With HSE12s, we obtain for Cs2PdF3Br (Amm2, No. 38) ((001)-plane biaxial strain: -2.25%, cell clamped out of plane) a theoretical band gap of 3.72 eV.